DFT results

Zn/O co-substituted zinc-blende Al$_{0.67}$Sc$_{0.33}$N with cation-site Zn and anion-site O fractions of 8.33% and 8.33% respectively, stress-free, one quasi-random Al28Sc16Zn4N44O4 cell by r²SCAN+rVV10 => mean Al charge state from Bader partitioning, positive for electron loss 2.48 e, mean Sc charge state from Bader partitioning, positive for electron loss 1.88 e, mean Zn charge state from Bader partitioning, positive for electron loss 1.08 e, mean N charge state from Bader partitioning, positive for electron loss -2.23 e, mean O charge state from Bader partitioning, positive for electron loss -1.45 e